## gaseous AlCl2(AsH3), name: (arsine)dichloroaluminium
binary-encounter-Bethe (BEB) theory on G0W0 levels//ωB97X-D3(BJ) results
remark: not checked against measurements
electron kinetic energy at the ionisation cross-section peak (E_peak): 60 eV

## a 4-atom Rh cluster on bare hexagonal La2O3(0001), unreacted with the surface
rev-vdW-DF2 results
remark: the same calculation in r2SCAN+rVV10 missed its lab check
energy difference between heaped or upright and flat-lying structures (former minus latter): -0.80 eV

## bare AlN(10-10), ordered monolayer of the phosphonic acid C7H9O3P (R-PO(OH)2 → RPO3H* + H*, R = benzyl, H* on a surface anion), 2.59 molecules per nm², 2 per cell
optB88-vdW on rev-vdW-DF2 geometries results
remark: this kind of calculation missed its lab check; such changes were mostly too negative; protons moved, so the layer isn't quite the equation's product
work function change upon coating (vacuum level shift, no band bending): 0.46 eV

## zinc blende SiC, Ca_C, defect charge +3, 1 unpaired spin, with off-site relaxation of Ca
r2SCAN + T-matrix results
remark: not checked against measurements; the defect's scattering is probably a little low; a charged defect's resonance can depend on the cell's size; leaves out scattering by the defect's spin or reorientation
lowest resonance frequency in phonon scattering from the phase shifts, including broad resonances: 3.5 THz

## outdiffusion of atomic oxygen at the silicon/titanium-terminated Ti5Si3(0001) surface, O_sub → O_ads between lowest-energy sites, starting depth ≤ 2.15 Å, weakest-bound of 2 adatoms per cell (4.2 nm⁻²), the rest coadsorbed
r2SCAN+rVV10 + harmonic transition-state theory on rescaled rev-vdW-DF2 geometries and vibrations results
remark: not checked against measurements; the slab may have a lower magnetic state; the saddle leads to a state with another adatom moved
common logarithm of the first-order rate constant (s⁻¹) at 200 °C: -17.2
common logarithm of the first-order rate constant (s⁻¹) at 300 °C: -12.0
common logarithm of the first-order rate constant (s⁻¹) at 400 °C: -8.3

## solid C12H28GeN2O2Se (SMILES CC1(C)C[N+](C)(C)[Ge-]2([Se-])([O]1)[O]C(C)(C)C[N+]2(C)C), molecular crystal, space group P21/c, Z = 4 in the primitive cell
PBE0-D4//rev-vdW-DF2 results
remark: the same calculation in rev-vdW-DF2 missed its lab check on differences between like compounds
vibrationless sublimation energy Δ_subE at 0 K: 106.5 kJ/mol
molar enthalpy of sublimation at T = 298 K, taken as the electronic sublimation energy minus 2RT: 101.5 kJ/mol
change in D4 dispersion energy on sublimation (static, gas minus crystal): 102.7 kJ/mol

## free-standing (0001) film of 6 cation layers cut from hexagonal (P-3m1) La2O3, 2×2 periodicity, unpassivated, Lu substituted for La at 1 per 53 Å² cell in cation layer 2 from the surface, orientation indexed to a = 3.9 Å, b = 3.9 Å, c = 6.1 Å
r2SCAN+rVV10 results
remark: not checked against measurements
ECN_av(Lu): 6.7
average Lu bond length: 2.313 Å
average Bader charge on the lutetium atoms: 2.11 e
avg. bond-vector change (far from dopants): 0.01 Å

## amorphous HfO2 with 6.7 OH per nm², band of the O-H stretch of hydrogen-bonded OH bonded to two Hf (the higher in wavenumber of 2 such; one mode per cell) at the reacting site after the step O-H* + MoO2Cl2 → O-MoO2Cl* + HCl, 1.2 nm² cell
DFT-PBEsol results
remark: one small patch, and a learned potential made the glass; the product may have lower forms
bond length averaged over the stretching bonds: 0.990 Å

## reaction of Ta(OH)F4 with H2O to form Ta(OH)2F3 and HF in the gas phase
ωB97M-V//ωB97X-D3(BJ) results
remark: this method missed its lab check on transition metals' reaction enthalpies
reaction enthalpy ΔHr (298 K): 30.5 kJ/mol
reaction Gibbs free energy (T = 100 °C, p = 1 bar): 32.9 kJ/mol
reaction Gibbs free energy (T = 200 °C, p = 1 bar): 33.2 kJ/mol
reaction Gibbs free energy (T = 300 °C, p = 1 bar): 33.4 kJ/mol
reaction Gibbs free energy (T = 400 °C, p = 1 bar): 33.4 kJ/mol

## amorphous InGaZnO_x (In/Ga/Zn molar ratio 1/3/6), In atom (bonded to 6 O; 3.59 Å from the defect) at interstitial H (charge -1; as H on metal; nearest metals Zn at 1.7 Å, Zn at 1.8 Å, Zn at 1.9 Å, Zn at 2.4 Å and Ga at 3.1 Å)
HSE06 on r2SCAN geometries results
remark: such values missed their lab check, which had only other elements; a learned potential made the glass; usually not the lowest form at this charge; includes a lasting rearrangement of the glass
¹¹⁵In quadrupole coupling C_Q (eQV_zz/h): -210 MHz

## intermediate in the aqueous cleavage of the Si-N bond of Si(OPO(OH)2)(OH)2-NHSiH3 (a cluster model of nitride in phosphoric acid) by HF2⁻ with NH4⁺, 3 further explicit waters, etchant at 1 mol/L, its parts already together, associative path; at this point: adduct
ωB97M-V/SMD//B3LYP-D4 results
Wiberg bond order between the central Si and the leaving N: 0.42
IAO charge on the central Si atom: 1.90 e
q_IAO(leaving N): -0.94 e
Wiberg bond index of the newly formed Si–F bond: 0.49

## YAG (Al5Y3O12), Ca_Al, at the 16a Wyckoff position with 6 O nearest neighbours, average distance 1.92 Å
r2SCAN with HSE06 band edges + a polaron self-interaction correction results
remark: a charge may not be stable; the host's gap may be too narrow; the carriers probably lie mostly on the host's atoms; this method missed its lab check
trap level Et − Ev (−1/0): 1.21 eV
trap depth Ec − Et (−1/0): 5.04 eV

## CH3C(O)CHC(CH2)O adsorbed on Si-terminated PtSi(011) (axes b < a < c) precovered with 15.8 Si per nm², 1.58 nm² cell
r2SCAN+rVV10//rev-vdW-DF2 results
remark: the same calculation in rev-vdW-DF2 missed its lab check on clean surfaces; the surface itself rearranges; the layer rearranges into a higher form than its reference, and a lower one may exist; the search may have missed a lower arrangement of the layer
formation energy referenced to gas-phase CH4, H2O and H2: 4.46 eV
ΔΔE_ads vs. clean surface (positive = weaker binding): 0.77 eV

## rutile-type TiO2 with 1 Zn on the Ti sublattice and 2 F on the O sublattice per 16-formula-unit cell, stress-free Cm structure, most stable atomic arrangement found, ideal rutile cell setting (a ≤ b)
DFT-PBEsol results
remark: the same calculation in r2SCAN+rVV10 missed its lab check; functionals disagree on whether it's polar; the cell is polar, so this may be a frozen ferroelectric's response; undoped rutile TiO2 comes out much too soft
frequency of the a-polarised soft phonon: 42 cm-1
soft-mode wavenumber along b: 42 cm-1
c-axis soft-mode frequency: 42 cm-1
soft-mode share of the a-axis lattice permittivity: 0.48
soft-mode fraction of the ionic dielectric constant along b: 0.48
soft-mode share of the c-axis lattice permittivity: 0.16

## Ca-substituted InAs (F-43m, In-site dopant fraction 6.25%, dopant concentration 1.1×10²¹ cm⁻³), periodic impurity array (q = 0), undoped r2SCAN+rVV10 latt. params., w/o SOC
TASK on r2SCAN geometries results
remark: not checked against measurements
doped-to-undoped band velocity ratio at the Fermi surface, corrected for supercell band folding: 0.75
spectral weight of the unfolded band at the Fermi surface: 82 %
Ca-derived fraction of the band at the Fermi level EF: 3.4 %
fraction of the band on the replaced host atom prior to doping, at the Fermi surface: 1.6 %

## AlN (wurtzite), Ca content 8.33% and Zr content 8.33% of cation sites, (0001) layer under equibiaxial strain of 0%, one Al40Ca4Zr4N48 special quasi-random cell, domain-wall-free polarity inversion through the h-BN-like layered structure
DFT-PBEsol results
remark: not checked against measurements
energy barrier for polarization reversal: 319.7 meV per formula unit
E_reversed − E_initial (dopants fixed in place): 14.4 meV per formula unit
spontaneous polarisation along c, taken as half the switched charge: 121.0 μC/cm2